Computed values

Ba3 Ce1 O9 U2 in P3m1
functional: HSE06
calculated band-gap energy: 2.0 eV